First-principles data

We ran EAM (force field) on B19 TiPt (Pmma) (remark: without LO-TO splitting) and found that its highest optical phonon frequency at Γ is 257 cm^-1. When TaMo2N3 (R32) is calculated with PET-MAD-S 1.6 (machine-learned potential), the formation energy is -0.73 eV per atom. We ran PET-MAD-S 1.6+D3(BJ) (machine-learned potential) on ordered In0.6Ga0.4Sb (Cm) and found that its Debye temperature Θ_D from the average sound velocity is 214.2 K. When SrSeO4 (I41/a) is calculated with PBEsol, the theoretical bandgap is 3.67 eV. We ran MACE-MPA-0 (machine-learned potential) on Ba2PbGeO6 (P21) and found that its bulk elastic modulus is 49 GPa. When InGa3P3Sb (R3m) (+0.5% biaxial strain in the (0001) plane) is calculated with HSE06, the theoretical minimum direct energy gap is 0.369 eV, the strain energy E_s is 0.579 meV per atom and the ⟨σ_∥⟩ (tension positive) is 0.781 GPa. We ran r²SCAN on Sc3In2AlN6 (P-3m1) and found that its conduction-band effective mass is 0.62 mₑ. We ran GLLB-SC on Cd3ZnS3Te (Pm) (+1% biaxial strain in the (010) plane) and found that its theoretical minimum direct energy gap is 1.461 eV. We ran MACE-MPA-0 (machine-learned potential) on Ru2IrNi (Pmm2) (remark: without LO-TO splitting) and found that its highest optical phonon frequency at Γ is 184 cm^-1. When CaIrRuSn2 (I-4m2) is calculated with PET-OMAD-S (machine-learned potential), the c44 is 22.30 GPa, the ν_H is 0.364, the polycrystalline longitudinal sound velocity is 3.925 km/s, the polycrystalline transverse sound velocity is 1.816 km/s and the Debye temperature Θ_D from the average sound velocity is 219.4 K. When NaCl-type MgSe (-2% uniaxial strain along [111]) is calculated with PBEsol+D3, the theoretical bandgap is 1.66 eV. In the lab, unstrained MgSe (zinc blende, F-43m) shows a band gap of 4.05 eV (300 K). When ScZrNi4Ga2 (P-6m2) (on the lattice of LaZrNi4Ga2) is calculated with LDA, the DOS within ~0.2 eV of E_F is 0.692 states/eV per atom. When ZrScAu2 (P4mm) is calculated with rev-vdW-DF2 (remark: doubtful: it includes the strain energy of another functional's geometry), the mixing enthalpy with respect to P4/nmm ZrAu and P4/nmm ScAu is 39.92 meV per atom. When NbSiC2 (P63mc) is calculated with SCAN, the volume per atom is 12.2 Å^3/atom. We ran PET-OMat-S+D3(BJ) (machine-learned potential) on ZrMo2O8 (C2/m) (+2.25% shear strain between [100] and [010]) (remark: without LO-TO splitting) and found that its highest optical phonon frequency at Γ is 945 cm^-1. We ran LDA on ordered ScP0.25Sb0.75 (Cmmm) and found that its DOS within ~0.2 eV of E_F is 0.199 states/eV per atom. We ran PBEsol on Ti3Zn2Ga (P-3m1) (on the lattice of Sc3Zn2Ga) and found that its DOS within ~0.2 eV of E_F is 1.074 states/eV per atom, its ħω_p (directional average) is 2.486 eV, its in-plane Drude plasma frequency is 2.470 eV, its ω_p ∥ c is 2.516 eV, its direction-averaged resistivity scaling figure of merit (ρ_0λ) is 16.55 10⁻¹⁶ Ω m² and its ab-plane ρ × λ is 16.66 10⁻¹⁶ Ω m². When LuAgOS (Cmme) is calculated with SevenNet-0 (machine-learned potential) (remark: without LO-TO splitting), the highest optical phonon frequency at Γ is 530 cm^-1. When ScPt2Pb (Fm-3m) is calculated with PBEsol, the formation energy is -0.65 eV per atom. When BaCaNi2Ru2Ge4 (C222) is calculated with r2SCAN+rVV10, the DOS within ~0.4 eV of E_F is 0.404 states/eV per atom and the mixing enthalpy with respect to I-4m2 CaNiRuGe2 and I-4m2 BaNiRuGe2 is 45.83 meV per atom. When InScO2 (R-3m) is calculated with HSE06, the formation energy is -1.70 eV per atom. We ran r²SCAN on Ga5Sc3N8 (P3m1) (on the lattice of Ga5Al3N8) and found that its avg. NN distance r_NN is 1.905 Å and its average distance from the Sc site to its 4 nearest neighbors is 1.978 Å. When SnFBr (P4/nmm) is calculated with LDA, the theoretical minimum direct energy gap is 1.931 eV. We ran DD-r2SCANH on SrOCl (C2/m) (on the lattice of CaOCl) and found that its theoretical minimum direct energy gap is 7.475 eV. We ran r²SCAN on NaGaSe2O8 (C2/m) (on the lattice of AgGaSe2O8) and found that its avg. NN distance r_NN is 1.730 Å and its average distance from the Na site to its 6 nearest neighbors is 2.516 Å. When tetragonal YC2 (-2% uniaxial strain along [110]) is calculated with r²SCAN, the average strain perpendicular to the loading direction is 0.274 %. We ran LDA on Ca2La4Sn2CN (I4/mmm) and found that its volume per atom is 24.9 Å^3/atom. We ran HSE06 on SrMgNiGa (R3m) and found that its DOS within ~0.2 eV of E_F is 0.453 states/eV per atom and its ⟨v_F⟩ is 6.292 10⁵ m/s. When MgTiCuZn (F-43m) (+3% biaxial strain in the (110) plane) is calculated with r²SCAN, the volume per atom is 15.7 Å^3/atom. When VHfS3Se (P3m1) is calculated with HSE06 (remark: doubtful: it includes the strain energy of another functional's geometry), the formation energy is -1.31 eV per atom. When Ti2NbAu (P4/mmm) is calculated with PBEsol, the volume per atom is 16.5 Å^3/atom. We ran PET-OMAD-S (machine-learned potential) on SrLaAl2Si2 (P-3m1) and found that its volume per atom is 23.2 Å^3/atom.